Computed values

| crystal | symmetry | system | method | result |
|---|---|---|---|---|
| Fe3PdAs8 | P2/m | - | r²SCAN | highest magnetic moment on any atom 1.57 μ_B; magnetization 0.01 T; abs((N_↑ − N_↓)/(N_↑ + N_↓)) at EF 47 % |
| Ti2Nb7O9 | P4/mmm | gap: HSE06, wavelength: 310, period: 100, width: 30, height: 150 | r²SCAN+U, with independent particles | n_film(310 nm) 1.68; imaginary refractive index k of the film at 310 nm 1.77 |
| AgGa2Si2AsP4 | C2 | - | HSE06 | calculated band gap 1.7 eV |
| TlVCl6 | C2/c | (11-1) surface | r²SCAN+rVV10 | surface energy γ 0.2 J m-2 |
| (001) PbZnO2 surface | Pbca | - | r²SCAN | surface energy γ 0.5 J m-2 |
| Ca7YPd8 | Pmm2 | - | r²SCAN | ΔHf -0.7 eV atom⁻¹ |
| CdAlBiTe | R3m | temperature: 600, bands: hse06, carriers: holes, doping: 19 | r²SCAN's bands fitted to HSE06's (with spin-orbit coupling) | SOC-included HSE06 gap of the input bands 0.08 eV |
| K2BaPdV2O8 | P-1 | - | HSE06 | calculated band gap 3.4 eV |